Computed values

1. KNa2As (Pmmn): HSE03 bulk modulus K 16 GPa
2. GaAl3N3P (Amm2): mBEEF E_f -0.93 eV per atom
3. BeZn3O4 (P-4m2): r²SCAN+D3(BJ) (remark: without LO-TO splitting) highest Γ-point phonon frequency 794 1/cm
4. In3Ga2P3As2 (Imm2), biaxial ε∥ = +2%, (001) plane: MACE-MPA-0+D3(BJ) (machine-learned potential) strain energy per atom 4.564 meV atom⁻¹, mean in-plane normal stress in the tension-positive convention 1.428 GPa
5. HfCu3S4 (I-42m): vdW-DF3-opt2 mean atomic volume 19.1 Å^3/atom
6. BaCaSe6 (Amm2): r²SCAN (remark: doubtful: the gap is so narrow that the bands may be inverted) mh* (harmonic average over directions) 0.264 mₑ
7. strontium peroxide (Immm), in the unit cell of CaO2: vdW-DF2 lowest Γ-point phonon frequency excluding acoustic modes (imaginary reported as negative) 250.6 1/cm
8. YInCO (R-3m): HSE06 computed band gap Eg 1.26 eV